First-principles data

When a Zn atom (bonded to 4 O; 2.89 Å from the defect) at interstitial H (charge -1; as H on metal; nearest metals Zn at 1.6 Å, Zn at 2.0 Å, Zn at 2.7 Å, Zn at 2.9 Å and Zn at 3.0 Å) in amorphous Ga-Zn oxide (Ga:Zn = 1:2) is calculated with r2SCAN (remark: not checked against measurements; a learned potential made the glass; usually not the lowest form at this charge; includes a lasting rearrangement of the glass; without the cell's charged background, about 0.2 eV higher per unit of positive charge; with the core hole its sign may differ), the initial-state contribution to the Zn 1s binding energy shift from the average over Zn atoms in the defect-free film is 0.38 eV and the initial-state contribution to the Zn 1s binding energy shift, referenced to the same atom with no defect present is 0.09 eV.
We ran r2SCAN on a Zn atom (bonded to 5 O; 3.48 Å from the defect) at interstitial H (charge -1; as H on metal; nearest metals Zn at 1.6 Å, Ga at 1.8 Å, Zn at 2.4 Å, Ga at 3.0 Å and Zn at 3.1 Å) in amorphous Ga-Zn oxide (Ga:Zn = 1:1) (remark: not checked against measurements; a learned potential made the glass; usually not the lowest form at this charge; without the cell's charged background, about 0.2 eV higher per unit of positive charge; with the core hole its sign may differ) and found that its initial-state contribution to the Zn 1s binding energy shift from the average over Zn atoms in the defect-free film is -0.40 eV and its initial-state contribution to the Zn 1s binding energy shift, referenced to the same atom with no defect present is -0.11 eV.
When a Zn atom (bonded to 4 O; 3.39 Å from the defect) at an O vacancy holding one H (charge +1; as H on metal; the missing O was bonded to 2 In and 2 Zn; nearest metals Zn at 2.0 Å, Zn at 2.0 Å, In at 2.2 Å, In at 2.9 Å and Zn at 3.2 Å) in amorphous In-Zn oxide (In:Zn = 1:5) is calculated with r2SCAN (remark: not checked against measurements; a learned potential made the glass; without the cell's charged background, about 0.2 eV higher per unit of positive charge; with the core hole its sign may differ), the initial-state contribution to the Zn 1s binding energy shift from the average over Zn atoms in the defect-free film is -0.11 eV and the initial-state contribution to the Zn 1s binding energy shift, referenced to the same atom with no defect present is 0.00 eV.
We ran r2SCAN on a Zn atom (bonded to 3 O and 1 H; to 4 O without the defect; 1.70 Å from the defect) at an O vacancy holding one H (charge -1; as H on metal; the missing O was bonded to 4 Zn; nearest metals Zn at 1.6 Å, Zn at 1.8 Å, Zn at 2.1 Å, Zn at 2.3 Å and Zn at 3.1 Å) in amorphous gallium zinc oxide with an atomic Ga:Zn ratio of 1:5 (remark: not checked against measurements; a learned potential made the glass; it may ionize in a larger cell; metals trap two of the electrons, and in HSE06 such forms are almost never as stable as charge +1; without the cell's charged background, about 0.2 eV higher per unit of positive charge; with the core hole its sign may differ) and found that its initial-state contribution to the Zn 1s binding energy shift from the average over Zn atoms in the defect-free film is 0.13 eV and its initial-state contribution to the Zn 1s binding energy shift, referenced to the same atom with no defect present is 0.41 eV.
When a Zn atom (bonded to 4 O; 2.64 Å from the defect) at interstitial H (charge -1; as a hydroxyl; nearest metals Zn at 2.4 Å, Ga at 2.4 Å, Zn at 2.5 Å, Zn at 2.6 Å and Ga at 2.6 Å) in non-crystalline In–Ga–Zn oxide with [In]:[Ga]:[Zn] = 1:3:6 is calculated with r2SCAN (remark: not checked against measurements; a learned potential made the glass; metals trap two of the electrons, and in HSE06 such forms are almost never as stable as charge +1; includes a lasting rearrangement of the glass; without the cell's charged background, about 0.2 eV higher per unit of positive charge; with the core hole its sign may differ), the initial-state contribution to the Zn 1s binding energy shift from the average over Zn atoms in the defect-free film is 0.32 eV and the initial-state contribution to the Zn 1s binding energy shift, referenced to the same atom with no defect present is 0.09 eV.
When a Zn atom (neighbours O at 1.98, 2.02, 2.16 and 2.18 Å; H at 1.68 Å; nearest metal Ga at 2.75 Å; 1.68 Å from the defect) at interstitial H (charge -1; as H on metal; nearest metals Zn at 1.7 Å, Ga at 1.7 Å, Zn at 2.8 Å, Ga at 3.1 Å and Ga at 3.1 Å) in amorphous Ga-Zn oxide (Ga:Zn = 5:1) is calculated with r2SCAN (remark: not checked against measurements; a learned potential made the glass; usually not the lowest form at this charge; without the cell's charged background, about 0.2 eV higher per unit of positive charge; with the core hole its sign may differ), the initial-state contribution to the Zn 1s binding energy shift from the average over Zn atoms in the defect-free film is 0.08 eV and the initial-state contribution to the Zn 1s binding energy shift, referenced to the same atom with no defect present is -0.33 eV.
When a Zn atom (bonded to 4 O; 2.82 Å from the defect) at an O vacancy (charge 0; the missing O was bonded to 1 In and 2 Zn; nearest metals Zn at 1.6 Å, Zn at 1.6 Å, In at 2.1 Å, Zn at 2.8 Å and In at 3.0 Å) in non-crystalline In–Ga–Zn oxide with [In]:[Ga]:[Zn] = 1:1:2 is calculated with r2SCAN (remark: not checked against measurements; a learned potential made the glass; with the core hole its sign may differ), the initial-state contribution to the Zn 1s binding energy shift from the average over Zn atoms in the defect-free film is 0.04 eV and the initial-state contribution to the Zn 1s binding energy shift, referenced to the same atom with no defect present is 0.06 eV.
We ran r2SCAN on a Zn atom (bonded to 5 O; to 4 O without the defect; 2.52 Å from the defect) at interstitial H (charge -1; as a hydroxyl; nearest metals Zn at 2.4 Å, Zn at 2.5 Å, In at 2.9 Å, Zn at 3.0 Å and In at 3.1 Å) in amorphous indium zinc oxide with an atomic In:Zn ratio of 1:2 (remark: not checked against measurements; a learned potential made the glass; it may ionize in a larger cell; metals trap two of the electrons, and in HSE06 such forms are almost never as stable as charge +1; includes a lasting rearrangement of the glass; without the cell's charged background, about 0.2 eV higher per unit of positive charge; with the core hole its sign may differ) and found that its initial-state contribution to the Zn 1s binding energy shift from the average over Zn atoms in the defect-free film is 0.04 eV and its initial-state contribution to the Zn 1s binding energy shift, referenced to the same atom with no defect present is 0.16 eV.
We ran r2SCAN on a Zn atom (bonded to 4 O; 2.92 Å from the defect) at interstitial H (charge -1; as a hydroxyl; nearest metals Zn at 2.5 Å, Zn at 2.6 Å, Zn at 2.7 Å, Zn at 2.7 Å and In at 2.9 Å) in amorphous indium zinc oxide with an atomic In:Zn ratio of 1:3 (remark: not checked against measurements; a learned potential made the glass; it may ionize in a larger cell; metals trap two of the electrons, and in HSE06 such forms are almost never as stable as charge +1; includes a lasting rearrangement of the glass; without the cell's charged background, about 0.2 eV higher per unit of positive charge; with the core hole its sign may differ) and found that its initial-state contribution to the Zn 1s binding energy shift from the average over Zn atoms in the defect-free film is -0.13 eV and its initial-state contribution to the Zn 1s binding energy shift, referenced to the same atom with no defect present is 0.18 eV.
We ran r2SCAN on a Zn atom (bonded to 4 O; 3.87 Å from the defect) at interstitial H (charge +1; as a hydroxyl; nearest metals Zn at 2.5 Å, Zn at 2.5 Å, In at 2.6 Å, Zn at 2.9 Å and Zn at 2.9 Å) in amorphous indium zinc oxide with an atomic In:Zn ratio of 1:1 (remark: not checked against measurements; a learned potential made the glass; without the cell's charged background, about 0.2 eV higher per unit of positive charge; with the core hole its sign may differ) and found that its initial-state contribution to the Zn 1s binding energy shift from the average over Zn atoms in the defect-free film is 0.19 eV and its initial-state contribution to the Zn 1s binding energy shift, referenced to the same atom with no defect present is 0.01 eV.